- MeSO3H adsorbed on Mo(110), with half a layer of O in threefold hollows (2×1), coverage 0.89 per nm², reacted: split into CH3SO3 (on Mo) and H (on O), 1 O-H bond opened: r2SCAN+rVV10 (remark: not checked against measurements; other products may be lower) reactive adsorption energy E_ads vs. gas-phase adsorbate (more negative = stronger binding) -2.02 eV
- monoclinic ZrO2 (P21/c), S on O's site, on the O site with 3 Zr neighbours at a mean 2.09 Å, net spin 0 μB at charge +4 and 1 μB at charge +3: HISS (remark: it has rearranged away from the named sites; one charge is never the lowest (negative U)) ΔQ (+4/+3) 4.91 amu^½ Å, max. atomic displacement, +4/+3 0.61 Å
- zincite (ZnO), substitutional Ti on the Zn site, in the growth that favours it most, with chemical potentials relative to the elements of -3.5 eV for Ti and 0 eV for Zn: r2SCAN with HSE06 band edges (remark: not checked against measurements) formation energy (charge +2, Fermi level at VBM) -4.22 eV, formation energy with the Fermi level at midgap -1.67 eV
- NH2/NH-terminated amorphous Si3N4 (4.3 NH2/nm², 4.3 NH/nm²), bis(ethylcyclopentadienyl)ruthenium adsorbed on a full inhibitor layer of acetic acid (bound by AcOH + NH2* → C2H3O2* + NH3; 4.3 per nm²), less one molecule per cell,, 1.16 nm² cell: transition-state theory on r2SCAN+rVV10 (remark: not checked against measurements; one patch of a glass that a learned potential made; the slab has a lower form; with estimated vibrations) Arrhenius E_des for intact molecular desorption at 250 °C 0.87 eV, log10 A (s⁻¹), molecular desorption, 250 °C 18.2, log10 of the molecular desorption rate constant in s⁻¹ at 150 °C 7.9, log10 of the molecular desorption rate constant in s⁻¹ at 250 °C 9.9, log10 of the molecular desorption rate constant in s⁻¹ at 350 °C 11.2
- the gas-phase reaction GaCl2(NHiPr) → GaHCl2 + HN=CMe2: r2SCAN-D4//PBE0-D3(BJ) (remark: not checked against measurements) one-step enthalpic barrier at 298 K 129.3 kJ mol⁻¹
- isolated slab with 5 metal-atom layers built from bulk P42/nmc Hf0.5Zr0.5O2 in the (101) orientation, indexed on a 3.6 × 3.6 × 5.2 Å cell, Hf and Zr in alternate planes, with 2 × (O replaced by NH) on each face per 45 Å² cell: PBEsol on r2SCAN+rVV10 geometries (remark: not checked against measurements; sensitive to the arrangement of H) magnitude of the vacuum-level offset between the two faces 0.03 eV
- SiH on the (111) surface of nickel: rev-vdW-DF2 net Bader charge of the adsorbate 0.57 e, ΔWF on adsorption, 0.85 nm² per adsorbate -0.27 eV, highest harmonic vibrational frequency of the adsorbate 2093 1/cm
- gas-phase reaction BiPhCl2 → BiCl2 + Ph: a collision-limit estimate on CCSD(T)//PBE0-D3(BJ) (remark: not checked against measurements) log10(k∞,max/s⁻¹) at 200 °C -8.6, log10(k∞,max/s⁻¹) at 300 °C -3.8, log10(k∞,max/s⁻¹) at 400 °C -0.4
- reaction Al(CH3)3* → Al(CH3)2* + CH3* on Al-terminated RuAl(100) precovered with 6.5 CH3 per nm², 1.07 nm² cell: optB88-vdW//rev-vdW-DF2 (remark: the same calculation in rev-vdW-DF2 missed its lab check on clean surfaces' barriers; the layer rearranges into a higher form than its reference, and a lower one may exist; only an estimate, as no saddle converged) transition-state energy relative to the adsorbed reactant 1.32 eV, E_a,app (from the gas-phase reactant) 0.73 eV
- wurtzite-type GaN with zinc substituted on 33.3% and niobium on 16.7% of the cation sites, stress-free, one quasi-random Ga24Zn16Nb8N48 cell, uniform polarization reversal through the layered hexagonal structure: r2SCAN+rVV10 (remark: this method missed its lab check; real films switch at far lower fields) forward-switching intrinsic E_c, from the steepest gradient of the energy–polarization path 18.0 MV/cm, intrinsic coercive field from the maximum slope of the switching path, backward 21.7 MV/cm
- gas-phase dissociative electron attachment e⁻ + AlH2(OSiMe3) → AlH(OSiMe3)⁻ + H: B2GP-PLYP-D3(BJ)//ωB97X-D3(BJ) (remark: not checked against measurements) thermochemical onset at 0 K 2.39 eV
- sapphire (Al2O3), substitutional Sb on the Al site, charge +1, spin 1/2, about C3 symmetry, nucleus: O with 4 Al at 1.84 to 2.00 Å, 4.2 Å from the atom with the most spin, mean of 3 alike: HSE (remark: this charge is never the stable one) Fermi contact hyperfine coupling a_iso of ¹⁷O -6.07 MHz, anisotropic part b of the ¹⁷O hyperfine interaction (A∥ = a_iso + 2b) -1.23 MHz, net unpaired spin inside the atomic Voronoi polyhedron 0.007 electrons, s contribution to the site's PAW-sphere spin magnetisation 0.001 electrons, l = 1 component of the spin population in the atom's PAW sphere 0.005 electrons
- a bilayer of H-MoSTe (S-Mo-Te from the bottom) on WSe2 in AbA BcB stacking, sites lettered from the bottom, anions in capitals, strained to a common lattice: rev-vdW-DF2 (remark: not checked against measurements; sensitive to the choice of valence shells) spacing of the atomic planes bounding the van der Waals gap 3.005 Å
- Si-I, pair made of the Si self-interstitial and Sb at a substitutional site, charge 0, spin 1/2, about Cs symmetry, nucleus: Si with 4 Si at 2.32 to 2.37 Å, 5.08 Å from the atom with the most spin, mean of 2 alike: PBEsol on HSE06 geometries net unpaired spin inside the atomic Voronoi polyhedron 0.026 electrons
- bare TiN(100), reaction ethanedithiol → C2H5S2* + H* (by S-H scission, on the surface's metal atoms; ethanedithiol = 1,2-ethanedithiol), 1.16 nm² cell: r2SCAN+rVV10 (remark: this method missed its lab check on barriers; a structure isn't fully relaxed) ΔE‡ relative to the separated reactants -0.66 eV
- Sn-O bond breaking by H2O2(aq), without O-O scission, in SnO2 modeled as a Sn(OH)3-OSn(OH)3 cluster, 3 further explicit waters, etchant at 1 mol/L, a path on which the metal first binds the new group: LC-ωPBE-D3(BJ)/SMD//B3LYP-D4 (remark: this method missed its lab check; includes the metal's uptake of water; the metal may hold too few waters; forms with a further bridge, which can be much lower, were left out) ΔG of the product complex vs. separated reactants (25 °C) -25.5 kJ mol⁻¹
- amorphous indium gallium zinc oxide with an atomic ratio of In:Ga:Zn = 1:2:1, O atom (of a hydroxyl; neighbours Zn at 1.99 Å (which has 4 O), Zn at 2.03 Å (4 O), Zn at 2.09 Å (4 O); H at 0.967 Å; 0.97 Å from the defect) at interstitial H (charge +1; as a hydroxyl; nearest metals Zn at 2.5 Å, Zn at 2.5 Å, Zn at 2.5 Å, Ga at 3.2 Å and Ga at 3.2 Å): LAK ΔSCF on r2SCAN geometries (remark: a learned potential made the glass; without the cell's charged background, about 0.2 eV higher per unit of positive charge) O 1s core-level shift (CLS) from the mean O binding energy in the pristine film 1.80 eV
- an isolated pair of neutral C and F atoms, lowest electronic state found, relative to the separate atoms: scalar-relativistic CCSD(T) (remark: not checked against measurements) V(r = 0.05 Å) 11172.5 eV, V(r = 0.07 Å) 7154.6 eV, V(r = 0.1 Å) 4289.1 eV, V(r = 0.125 Å) 3019.1 eV, V(r = 0.15 Å) 2215.3 eV, V(r = 0.2 Å) 1302.7 eV
- conversion of adsorbed Mo(NH2)Br3 to adsorbed Mo(HBr)(NH)Br2 on Mo/N-terminated β-Mo2N(001): r2SCAN+rVV10//rev-vdW-DF2 (remark: the same calculation in rev-vdW-DF2 missed its lab check; may include the slab's own magnetism) transition-state energy relative to the adsorbed reactant 3.40 eV
- β-Ga2O3, pair made of a H interstitial defect and a vacancy on the O sublattice, on the O site with 3 Ga neighbours at a mean 1.91 Å, net spin 1 μB at charge +2 and 0 μB at charge +1, in a metastable form at charge +1: r²SCAN (remark: one charge is never the lowest (negative U); the pair isn't bound at some charges; such values missed their lab check) luminescence band width at 0 K for capture of an electron by the defect with charge +2 0.46 eV
- Sc-doped layered hexagonal AlN (16.7% of cation sites, layers held flat), stress-free, one quasi-random Al40Sc8N48 cell: HSE06 on r2SCAN+rVV10 geometries (remark: not checked against measurements) valence-band maximum relative to that of the wurtzite phase, aligned at the anions 1.32 eV, ΔCBM vs. wurtzite, anion alignment -0.38 eV
- Ir (Fm-3m, No. 225), freestanding 1.09 nm (110) film, 8 atomic layers, with 9.5 Cl atoms/nm² adsorbed in an ordered layer on the top face, 300 K, current along [001]: RPBE on rescaled r2SCAN geometries (remark: not checked against measurements; functionals differ widely on its moments; the adsorbed atoms are so close that they probably repel and overlap) ballistic conductance per unit width for a Fermi level shift of -0.2 eV 12.7 G₀/nm, ballistic conductance per unit width for a Fermi level shift of -0.1 eV 12.9 G₀/nm, ballistic conductance per unit width for a Fermi level shift of +0.1 eV 15.0 G₀/nm, ballistic conductance per unit width for a Fermi level shift of +0.2 eV 15.2 G₀/nm
- amorphous indium gallium zinc oxide with an atomic ratio of In:Ga:Zn = 2:2:1, O atom (bonded to 3 In and 1 Zn; 2.35 Å from the defect) at interstitial H (charge -1; as a hydroxyl; nearest metals In at 2.6 Å, In at 2.6 Å, In at 2.7 Å, Ga at 2.8 Å and In at 2.8 Å): LAK on r2SCAN geometries (remark: such values missed their lab check; a learned potential made the glass; it may ionize in a larger cell; metals trap two of the electrons, and in HSE06 such forms are almost never as stable as charge +1) oxygen-17 quadrupolar coupling C_Q -2.26 MHz
- decomposition of CH3CH2CH2CH3* into CH3CH2CH2CH2* and H* over Ni/Si-terminated NiSi(010) (lattice constants ordered b < a < c): harmonic transition-state theory on RPBE//rev-vdW-DF2 log10 of the reverse reaction rate per site in s⁻¹ at unit coverages and 300 °C -1.9, base-10 logarithm of the reactive sticking coefficient at 300 °C -18.4